Calculated properties

EAM (force field) predicts that intermetallic MoCuAl4 (space group I4/mmm, #139) has an elastic stiffness constant C11 of 50.85 GPa, an elastic stiffness constant C12 of 65.92 GPa, an elastic stiffness constant C13 of 67.30 GPa, an elastic stiffness constant C33 of 147.1 GPa and an elastic stiffness constant C44 of 23.02 GPa.